Within r²SCAN+U, lithium nickel cobalt oxide (Li₃NiCo₂O₆) in C2/m is found to have a μ_0M_s of 0.12 T.